Computed values

| Formula | System | Theory | Remark | Result |
|---|---|---|---|---|
| zinc-blende-structure ZnS(110) with one H2S on each top Zn, two intact for every one split into SH and H | reaction S-H* + ZnEt2 → S-ZnEt* + C2H6 (first ligand exchange), slab model with a 1.22 nm² lateral cell | RPBE//r2SCAN+rVV10 | not checked against measurements; the reference surface relaxed to a lower form | ΔE_ads before reaction (negative if bound) 0.41 eV; reaction energy with both reactants and products at infinite separation -1.42 eV; reaction energy at the most stable site found, from separated reactants to separated products -1.83 eV; reaction energy from separated reactants to adsorbed products, before desorption -1.25 eV; desorption energy of the volatile product -0.17 eV |
| α-cristobalite SiO2(101) surface with 4.9 single silanol groups/nm² | reaction O-H* + BF3 → O-BF2* + HF (first ligand exchange), simulation box cross-sectional area: 1.63 nm2 | HSE06-D3(BJ)//r2SCAN+rVV10 | not checked against measurements | pre-reaction adsorption energy (negative = energetically favorable) -0.64 eV; E_rxn (non-interacting reactants to non-interacting products) -0.02 eV; reaction energy from isolated reactants to adsorbed products (before desorption) -0.57 eV; energy of desorption of the volatile reaction product 0.55 eV |
| bare (10-10) surface of AlN | etch step *AlBr + HBr(g) → *AlBr-Br + H (on 1 N), where Br is shared with Al (HBr splitting its H-Br bond; once the site has reacted with 1 HBr), simulation box with 0.93 nm² in-plane area | HSE06-D3(BJ)//r2SCAN+rVV10 | not checked against measurements | energy of adsorption before reaction (negative = favourable) -0.99 eV |
| otherwise H-saturated Ge(001)(2×1) | reaction SiF4(g) → SiF3* + F* (dissociative adsorption) at the two atoms of one dimer (bare Ge and bare Ge), slab model with a 2.56 nm² lateral cell | r2SCAN+rVV10 | not checked against measurements | ΔE_ads before reaction (negative if bound) -0.30 eV; product energy referenced to the separated reactants -0.64 eV |
| H-terminated GaN(000-1) | reaction Zn(C2H5)2(g) + H* → ZnC2H5* + C2H6(g) (exchange with a surface group; the molecule's C atom bonds to the surface group's H atom, and the rest of the molecule stays on the surface) at a surface N atom, fractional H surface coverage 0.75, slab supercell with 1.05 nm² surface area per side | HSE06-D3(BJ)//r2SCAN+rVV10 | not checked against measurements | ΔE_ads before reaction (negative if bound) -1.41 eV; reaction energy with both reactants and products at infinite separation -0.97 eV; reaction energy from separated reactants to adsorbed products, before desorption -1.31 eV; desorption energy of the volatile product 0.34 eV |
| β-Si3N4(0001) with 6.0 NH2 and 6.0 NH per nm² | reaction N-H* + BEt3 → N-BEt2* + C2H6 (first ligand exchange), 1.50 nm² cell | HSE06-D3(BJ)//r2SCAN+rVV10 with a ωB97M-V cluster correction | not checked against measurements | pre-reaction adsorption energy (negative = energetically favorable) -1.01 eV; E_rxn (non-interacting reactants to non-interacting products) -1.56 eV; reaction energy from isolated reactants to adsorbed products (before desorption) -1.78 eV; energy of desorption of the volatile reaction product 0.22 eV |
| HfF4 (100) | ligand transfer F* + Zn(C2H5)2 → C2H5* + ZnF(C2H5), which hands C2H5 to a top Hf atom (originally bonded to 6 F), periodic surface cell, 1.52 nm² in area | ωB97M-V//r2SCAN+rVV10 | not checked against measurements | adsorption energy of the reactant in the initial state, negative when bound -0.84 eV; energy of the separated products relative to the separated reactants 0.88 eV; reaction energy from the separated reactants to the adsorbed products, before desorption -1.11 eV; energy to desorb the gaseous product 1.98 eV |
| bare MgO(100) surface | ligand transfer O* + TaF5 → O-TaF4* + F*, which hands F to a top Mg atom (originally bonded to 5 O), periodic surface cell, 1.41 nm² in area | rev-vdW-DF2//r2SCAN+rVV10 | not checked against measurements | adsorption energy of the reactant in the initial state, negative when bound -2.79 eV; energy of reaction, separated reactants to product -0.35 eV |
| hydroxylated m-HfO2(-111) with 2.3 terminal OH, 2.3 bridging OH and 2.3 H2O per nm² | reaction O-H* + SiCl4 → O-SiCl3* + HCl (first ligand exchange), simulation box cross-sectional area: 1.31 nm2 | rev-vdW-DF2//r2SCAN+rVV10 | not checked against measurements; includes a rearrangement of the surface; other bonds change too; that state lies past the path's highest saddle | pre-reaction adsorption energy (negative = energetically favorable) -1.11 eV |
| β2(2×4) GaAs (001) slab with an otherwise bare surface | reaction AsH2C(CH3)3(g) + CH3* → AsHC(CH3)3* + CH4(g) (exchange with a surface group; the molecule's H atom bonds to the surface group's C atom, and the rest of the molecule stays on the surface) at a surface Ga atom at the trench's edge, neighbouring As capped by H, 2.55 nm² simulation cell | HSE06-D3(BJ)//r2SCAN+rVV10 | not checked against measurements | ΔE_ads before reaction (negative if bound) -1.34 eV; reaction energy with both reactants and products at infinite separation -0.55 eV; reaction energy from separated reactants to adsorbed products, before desorption -0.85 eV; desorption energy of the volatile product 0.30 eV |
| MoO3(010) (α phase, bare surface) | ligand transfer O* + SOBr2 → O-SOBr* + Br*, which hands Br to a top Mo atom (originally bonded to 6 O), periodic surface cell, 1.29 nm² in area | HSE06-D3(BJ)//r2SCAN+rVV10 | not checked against measurements; the slab may be too thin | adsorption energy of the reactant in the initial state, negative when bound -0.45 eV; energy of reaction, separated reactants to product 0.76 eV |
| hydroxylated anatase TiO2(001) surface with a terminal OH density of 4.7 nm⁻² | reaction O-H* + Ti(OtBu)4 → O-Ti(OtBu)3* + tBuOH (first ligand exchange), slab model with a 1.28 nm² lateral cell | RPBE//r2SCAN+rVV10 | not checked against measurements; crowded by its periodic images | ΔE_ads before reaction (negative if bound) 0.56 eV |
| chlorinated (0001) surface of α-Al2O3 bearing 5.1 terminal chlorine atoms and 5.1 bridging OH groups per square nanometer | etch step *AlCl + *OH + HF(g) → *AlCl-F + H2O(g) (HF turning OH into H2O), simulation box with 1.37 nm² in-plane area | r2SCAN+rVV10 | not checked against measurements | energy of adsorption before reaction (negative = favourable) -0.52 eV; E_rxn (non-interacting products minus non-interacting reactants) -0.11 eV |
| m-ZrO2(-111) fluorinated to 18.0 F per nm² | ligand transfer F* + SiBr4 → Br* + SiFBr3, which hands Br to a top Zr atom (originally bonded to 5 F and 3 O), periodic surface cell, 1.33 nm² in area | rev-vdW-DF2//r2SCAN+rVV10 | not checked against measurements; the starting site has a lower form; the surface is metastable, as it has a lower form | adsorption energy of the reactant in the initial state, negative when bound -0.39 eV; reaction energy from the separated reactants to the adsorbed products, before desorption 0.07 eV; energy of the separated products relative to the separated reactants, in the most stable surface configuration found -0.05 eV |
| H:Si(110) surface | reaction GeH3SiH3(g) + H* → GeH3* + SiH4(g) (exchange with a surface group; the molecule's Ge atom gives one of its own H atoms to the leaving group, and takes the surface's) at a surface Si atom, simulation box cross-sectional area: 1.25 nm2 | HSE06-D3(BJ)//r2SCAN+rVV10 with a ωB97M-V cluster correction | not checked against measurements | pre-reaction adsorption energy (negative = energetically favorable) -0.31 eV; E_rxn (non-interacting reactants to non-interacting products) -0.30 eV; reaction energy from isolated reactants to adsorbed products (before desorption) -0.51 eV; energy of desorption of the volatile reaction product 0.21 eV |
| bare InP(110) surface | etch step *InF + F2(g) → *InF-F + F (on 1 P), where F is shared with In (F2 splitting its F-F bond; once the site has reacted with 1 F2), periodic surface cell, 1.47 nm² in area | rev-vdW-DF2//r2SCAN+rVV10 | not checked against measurements | adsorption energy of the reactant in the initial state, negative when bound -0.22 eV; energy of reaction, separated reactants to product -5.71 eV |
| otherwise clean GaP(001)-(2×4) with mixed dimers | reaction AsH2C(CH3)3(g) + Cl* → AsHC(CH3)3* + HCl(g) (exchange with a surface group; the molecule's H atom bonds to the surface group's Cl atom, and the rest of the molecule stays on the surface) at a surface Ga atom, adsorbate on an adjacent P: H, cell area: 2.36 nm² | rev-vdW-DF2//r2SCAN+rVV10 | not checked against measurements | pre-reaction adsorption energy (negative = energetically favorable) -0.91 eV; E_rxn (non-interacting reactants to non-interacting products) 0.34 eV; reaction energy from isolated reactants to adsorbed products (before desorption) -0.06 eV; energy of desorption of the volatile reaction product 0.39 eV |
| H-terminated InN(0001) apart from the reaction site | reaction SiH2(g) + NH2* → NH(SiH3)* (insertion in a surface bond) at a surface In atom, H on 3 of every 4 surface atoms, including a neighbouring In, 1.30 nm² slab cell | rev-vdW-DF2//r2SCAN+rVV10 | not checked against measurements; a structure isn't fully relaxed; the surface rearranged as it relaxed | ΔE_ads before reaction (negative if bound) -3.51 eV; product energy referenced to the separated reactants -2.76 eV |
| otherwise clean InSb(110) surface | reaction H2(g) + Cl* → H* + HCl(g) (exchange with a surface group; the molecule's H atom bonds to the surface group's Cl atom, and the rest of the molecule stays on the surface) at a surface In atom, neighbouring Sb capped by H, 1.80 nm² simulation cell | HSE06-D3(BJ)//r2SCAN+rVV10 | not checked against measurements | ΔE_ads before reaction (negative if bound) -0.12 eV; reaction energy with both reactants and products at infinite separation 1.28 eV; reaction energy from separated reactants to adsorbed products, before desorption 0.74 eV; desorption energy of the volatile product 0.54 eV |
| TiN(111) capped by a complete NH layer occupying the next N layer's sites | reaction N-H* + Ta(NMe2)5 → N-Ta(NMe2)4* + HNMe2 (first ligand exchange), slab model with a 0.93 nm² lateral cell | RPBE//r2SCAN+rVV10 | not checked against measurements | ΔE_ads before reaction (negative if bound) 0.57 eV; reaction energy with both reactants and products at infinite separation 2.28 eV; reaction energy at the most stable site found, from separated reactants to separated products 1.66 eV; reaction energy from separated reactants to adsorbed products, before desorption 4.45 eV |
| rutile SnO2(110), hydroxylated with 4.7 terminal OH/nm² and 4.7 bridging OH/nm² | reaction O-H* + TiCl4 → O-TiCl3* + HCl (first ligand exchange), slab model with a 1.29 nm² lateral cell | r2SCAN+rVV10 | not checked against measurements; sensitive to the slab's thickness | ΔE_ads before reaction (negative if bound) -1.03 eV; reaction energy with both reactants and products at infinite separation -0.51 eV; reaction energy from separated reactants to adsorbed products, before desorption -0.52 eV |
| bare ZrN(100) surface | etch step *Zr + *NH2 + HF(g) → *Zr-F + NH3(g) (HF turning NH2 into NH3; once the site has reacted with 2 HF), periodic surface cell, 1.36 nm² in area | rev-vdW-DF2//r2SCAN+rVV10 | not checked against measurements | adsorption energy of the reactant in the initial state, negative when bound -0.80 eV; energy of the separated products relative to the separated reactants -0.40 eV; reaction energy from the separated reactants to the adsorbed products, before desorption -2.01 eV |
| amorphous InGaZnO4 with a surface OH density of 6.9 nm⁻² | reaction O-H* + SnCl4 → O-SnCl3* + HCl (first ligand exchange), simulation box cross-sectional area: 1.16 nm2 | HSE06-D3(BJ)//r2SCAN+rVV10 | not checked against measurements; one patch of a glass that a learned potential made | pre-reaction adsorption energy (negative = energetically favorable) -2.07 eV |
| amorphous HfOF2 | ligand transfer F* + SiCl2(CH3)2 → Cl* + SiFCl(CH3)2, which hands Cl to a top Hf atom (originally bonded to 6 F), periodic surface cell, 1.39 nm² in area | RPBE//r2SCAN+rVV10 | not checked against measurements; one site of one small amorphous model | adsorption energy of the reactant in the initial state, negative when bound 0.13 eV; energy of the separated products relative to the separated reactants -0.11 eV; reaction energy from the separated reactants to the adsorbed products, before desorption 0.31 eV; energy to desorb the gaseous product -0.42 eV |
| amorphous Ta2O5 with a surface OH density of 4.7 nm⁻² | etch step HCl(g) → Cl (held as an anion, near the surface but with no covalent bond to it) + H (on 1 O) (HCl splitting its H-Cl bond, starting over Ta and O), simulation box with 1.27 nm² in-plane area | HSE06-D3(BJ)//r2SCAN+rVV10 | not checked against measurements; one patch of a glass that a learned potential made; the surface is metastable, as it has a lower form | energy of adsorption before reaction (negative = favourable) -0.61 eV; relative energy of the product (separated reactants = 0) -0.83 eV; E_product,min − E_reactants for the same dissociation, product bonding not necessarily as written -0.95 eV |
| clean GaN(10-10), with one Al atom in the nearest like top site that isn't bonded to the site | reaction Ga(CH3)3(g) → Ga(CH3)2* + CH3* (dissociative adsorption; Ga(CH3)2 goes to the N atom and CH3 to the Ga atom) at two bonded surface atoms (bare Ga and bare N), 1.32 nm² cell | r2SCAN+rVV10 | not checked against measurements | ΔE_ads before reaction (negative if bound) -1.68 eV; product energy referenced to the separated reactants -2.57 eV |
| otherwise clean AlSb(110) surface | reaction PH3(g) + Cl* → PH2* + HCl(g) (exchange with a surface group; the molecule's H atom bonds to the surface group's Cl atom, and the rest of the molecule stays on the surface) at a surface Al atom, neighbouring Sb capped by H, 1.61 nm² simulation cell | RPBE//r2SCAN+rVV10 | not checked against measurements | ΔE_ads before reaction (negative if bound) -0.56 eV; reaction energy with both reactants and products at infinite separation 1.09 eV |